aluminium nitride, vacancy on the Al sublattice complexed with a B dopant on an Al site, charge -2, spin 1/2, about C1 symmetry, nucleus: Al with 4 N at 1.88 to 1.94 Å, 1.94 Å from the atom with the most spin | r2SCAN on HSE06 geometries | ²⁷Al quadrupolar coupling constant 5.08 MHz | atomic spin population (Voronoi partitioning) -0.002 electrons
alpha-Al2O3 [R-3c], interstitial Fe, charge +3, spin 1/2, about Ci symmetry, nucleus: Al with 6 O at 1.80 to 1.97 Å and 1 Fe at 2.27 Å, 2.27 Å from the atom with the most spin, mean of 2 alike | PBEsol on HSE06 geometries | ²⁷Al quadrupolar coupling constant -2.15 MHz | atomic spin population (Voronoi partitioning) -0.002 electrons
hafnium zirconate [Pc], Al dopant on a Hf site, polar orthorhombic phase, Hf and Zr in alternate (001) planes, charge +1, spin 1, about C1 symmetry, nucleus: Al with 5 O at 1.84 to 1.94 Å, part of the defect, 1.94 Å from the atom with the most spin | DD-PBE0 on HSE06 geometries (remark: a lower, rearranged state exists) | ²⁷Al quadrupolar coupling constant 4.62 MHz | atomic spin population (Voronoi partitioning) -0.009 electrons
diamond cubic Si [Fd-3m], Al on Si's site next to In on Si's site, charge -1, spin 1/2, about C3v symmetry, nucleus: Al with 3 Si at 2.39 to 2.40 Å and 1 In at 2.71 Å, part of the defect and with the most spin | r2SCAN on HSE06 geometries | ²⁷Al quadrupolar coupling constant 12.4 MHz | atomic spin population (Voronoi partitioning) 0.269 electrons
alpha-quartz SiO2 [P3221], Al on Si's site next to Ge on Si's site, charge 0, spin 1/2, about C1 symmetry, nucleus: Al with 4 O at 1.69 to 1.84 Å, part of the defect, 1.84 Å from the atom with the most spin | DD-PBE0 on HSE06 geometries (remark: HSE06, which gave the structure, may spread the hole too far) | ²⁷Al quadrupolar coupling constant 16.9 MHz | atomic spin population (Voronoi partitioning) -0.010 electrons
gallium mononitride, vacancy on the Ga sublattice complexed with an Al dopant on a Ga site, charge 0, spin 3/2, about Cs symmetry, nucleus: Al with 4 N at 1.87 to 1.91 Å, part of the defect, 4.7 Å from the atom with the most spin | DD-PBE0 on HSE06 geometries | ²⁷Al quadrupolar coupling constant 3.09 MHz | atomic spin population (Voronoi partitioning) 0.000 electrons
carbon [Fd$\bar{3}$m], substitutional Al impurity, charge +1, spin 1, about C3v symmetry, nucleus: Al with 4 C at 1.76 to 1.81 Å, part of the defect, 1.81 Å from the atom with the most spin | PBEsol on HSE06 geometries (remark: probably depends on the cell's size) | ²⁷Al quadrupolar coupling constant -15.2 MHz | atomic spin population (Voronoi partitioning) 0.091 electrons
sinoite (disilicon dinitride oxide), H in an interstitial position complexed with an Al dopant on a Si site, charge -1, spin 1/2, about C1 symmetry, nucleus: Al with 1 O at 1.71 Å and 3 N at 1.83 to 1.84 Å, part of the defect, 3.29 Å from the atom with the most spin | r2SCAN on HSE06 geometries (remark: this charge is never the stable one) | ²⁷Al quadrupolar coupling constant 2.50 MHz | atomic spin population (Voronoi partitioning) 0.000 electrons